Calculated properties

r2SCAN with HSE06 band edges predicts that the C$_{\mathrm{O}}$ defect in anatase titania (remark: a charge may not be stable; a further charge may be stable) has an upper limit of the stable charge-state range of 6 e.

r2SCAN with HSE06 band edges predicts that the Fe$_{\mathrm{i}}$ defect in dicopper oxide (space group Pn-3m) (remark: a lower state may be missing; a further charge may be stable) has an upper limit of the stable charge-state range of 2 e and a lowest stable charge state of 0.00 e.

hybrid DFT (HSE06) predicts that the P$_{\mathrm{Ge}}$ defect in ordered Ge$_{0.25}$Si$_{0.75}$ (space group P-4m2) (an ordered alloy) (remark: a further charge may be stable; this method missed its lab check) has an upper limit of the stable charge-state range of 1 e and a lowest stable charge state of 0.00 e.

r2SCAN with HSE06 band edges predicts that the As$_{\mathrm{O}}$ defect in rhombohedral LN (space group R3c) (remark: a further charge may be stable; this method missed its lab check) has an upper limit of the stable charge-state range of 3 e and a lowest stable charge state of -1 e.

DD-RSH-CAM gives the C$_{\mathrm{i}}$ defect in bixbyite dysprosium(III) oxide (remark: a lower state may be missing; this method missed its lab check) an upper limit of the stable charge-state range of 4 e and a lowest stable charge state of -2 e.

DD-RSH-CAM predicts that the W$_{\mathrm{i}}$ defect in elemental silicon-I (remark: a lower state may be missing; this method missed its lab check) has an upper limit of the stable charge-state range of 1 e and a lowest stable charge state of 0.00 e.

hybrid DFT (HSE06) gives the Co$_{\mathrm{B}}$ defect in c-boron monoarsenide (remark: a charge may not be stable; this method missed its lab check) an upper limit of the stable charge-state range of 1 e.

r2SCAN+rVV10 with HSE06 band edges predicts that interstitial Cu in zinc-blende InAs (space group F-43m) (remark: a lower state may be missing; a further charge may be stable; this method missed its lab check) has an upper limit of the stable charge-state range of 1 e and a lowest stable charge state of 0.00 e.